Computed values

With r²SCAN, we obtain for tetragonal Sn2BiNaO6 in P4mm, no. 99 a CBM effective mass of 0.30 mₑ. Calculations on monoclinic Al3Ga2InP6 in Cm, no. 8 with PBEsol (remark: doubtful) yield a CBM effective mass of 0.34 mₑ.